First-principles data

Ge1 Nb1 Sc1 (P4/nmm, no. 129); r²SCAN; volume: 19.0 Å³/atom
Ca1 Mn1 Na1 O4 (Pnma, no. 62); r²SCAN+U; volume: 14.0 Å³/atom